Calculated properties

Task: estimate the r2SCAN result for RbCa₂Mo₂ReO₁₂ (#15).
Answer: density 3.25 g/cm³, energy above competing phases 71 meV/atom and cohesive energy 5.66 eV/atom

Q: What does PBEsol give for Hf₂Zr₂TiC₃N₂ (#12)?
A: The net magnetic moment is 0.00 μB per atom.

Task: estimate the HSE06 result for Co₄GeC₁₃O₁₃ (#2).
Answer: calculated least direct gap 3.18 eV

Q: What does r²SCAN+rVV10 give for Al₂SbAs (#160)?
A: The density is 4.02 g/cm³, the energy above competing phases is 44 meV/atom and the cohesive energy is 3.71 eV/atom.

Q: What does DD-RSH-CAM, as a correction to r²SCAN+rVV10 give for the (100) surface of Cs₆Mg₅As₄S₂ (#72)?
A: The ionisation energy by DD-RSH-CAM is 2.29 eV and the electron affinity by DD-RSH-CAM is -0.59 eV.

Task: estimate the r²SCAN+rVV10 result for PbHfTi₂O₈ (#15).
Answer: shear modulus 68 GPa and Young's modulus 179 GPa

Task: estimate the r2SCAN result for the (100) surface of SiN₂ (#205).
Answer: ionization potential 6.10 eV

Q: What does r2SCAN give for V₃Fe₃Si₂ (#166)?
A: The volume is 12.1 Å³ per atom.